Formula & Space group & Case & Method & Remark & Theoretical band gap [eV] \\
\hline
Fe3 S4 & Fd$\bar{3}$m, No. 227 & - & GGA-PBEsol & doubtful & 0.0 \\
B5P2AsBi2 & C2 & at 10 GPa & evGW0@r²SCAN & - & 1.5 \\